Computed values

NiPtCuAl3 (space group Pmm2), at 5 GPa by DFT-PBEsol -> volume 15.3 Å³ per atom
Ta12AlSi5C6 (space group P-62m) by PET-OMAD-S (machine-learned potential) -> bulk modulus 205 GPa
Cd5Hg2Te7 (space group R3m) by DFT-r2SCAN -> lattice constant a 4.644 Å, lattice constant c 79.48 Å, density 6.229 g/cm³, mean distance to the nearest neighbour 2.841 Å
Mo8Al (space group C2/m) by DFT-r2SCAN -> density 9.417 g/cm³, mean distance to the nearest neighbour 2.691 Å, lattice constant a 9.946 Å, lattice constant b 9.435 Å, lattice constant c 3.148 Å, β of the conventional cell 108.4 °
In5GaSe6 (space group Cm) by PET-OMAD-S+D3(BJ) (machine-learned potential) -> shear modulus (Hill average) 17.44 GPa, Young's modulus (Hill average) 44.95 GPa, Poisson's ratio (Hill average) 0.289
Sn7Ge4Pb (space group P3m1) by DFT (LDA) -> density of states within about 0.4 eV of the Fermi level 0.114 states/eV per atom
Ti2GaN MAX phase, +1.5% uniaxial strain along [0001] by DFT-r2SCAN -> computed band gap 0.00 eV
MnAl (space group P4/mmm), -2.25% uniaxial strain along [001] by PBEsol+SOC -> net magnetic moment 1.12 μB per atom
NaBaAgTiS4 (space group I-4) by PET-OMat-S (machine-learned potential) -> lowest optical phonon at the zone centre (negative if imaginary) 21.52 cm⁻¹
Se2S (space group P2_1), -3.6% biaxial strain in the (001) plane, other dimensions held by rev-vdW-DF2 (remark: doubtful: it relaxed to a cell whose proportions differ from the given one's by over 8%) -> hole mass (harmonic mean over directions) 0.502 m_e, energy relative to the unstrained cell 8.376 meV/atom, mean in-plane stress, positive in tension -1.532 GPa
FePS (space group P2_1/c) by DFT-HSE06 -> volume 12.7 Å³ per atom
Ge7Si (space group Cm), +2.25% uniaxial strain along [100] by DFT-r2SCAN -> volume 22.8 Å³ per atom
PbReF6 (space group R-3m) by TM -> formation energy -2.20 eV per atom
Zr2VN3 (space group Immm) by DFT (LDA) -> density of states within about 0.2 eV of the Fermi level 0.582 states/eV per atom, largest spin moment on one atom 0.002 μB, spin polarisation near the Fermi level 27.26 %
Pt2Co2GeSi3 (space group Pm), +5.4% shear strain between [001] and [010] by DFT-PBEsol -> density of states within about 0.2 eV of the Fermi level 0.237 states/eV per atom, energy relative to the unstrained cell 14.10 meV/atom, shear stress 6.194 GPa
Y2STeH2 (space group P-3m1) by MS1 -> volume 17.4 Å³ per atom